With r²SCAN, we obtain for interstitial N in ZrSiO4 (space group I41/amd) (remark: the guest may have taken a host atom's site; this charge state isn't settled) a Bader charge of the N atom in charge state -3 of -1.92 e.